Simulation summary

With mBEEF, we obtain for Co2 O4 Pd1 Si1 (Fmm2) (under biaxial strain of -3% in the (001) plane) a volume per atom of 11.7 Å3/atom.

With r²SCAN, we obtain for Mg2 Ni9 Sc1 (R-3m) (under biaxial strain of +1% in the (0001) plane) an a-axis lattice constant of 4.782 Å, a c lattice constant of 23.22 Å, a volumetric mass density of 6.736 g cm⁻³, a mean distance to the closest neighbouring atom of 2.471 Å, a smallest first-neighbour distance of scandium of 2.761 Å and a longest Sc bond length in the first coordination shell of 3.317 Å.

Calculations on Ca3 Ni2 O5 (Cmmm) with r²SCAN yield an enthalpy of formation of -2.29 eV per atom.

With LDA, we obtain for Se8 Sn1 V2 Zr1 (P-3m1) (opposite spins on successive (0001) layers) (remark: doubtful: it includes the strain energy of another functional's geometry) a total energy referenced to the ferromagnetically initialised calculation of -0.27 meV per V atom.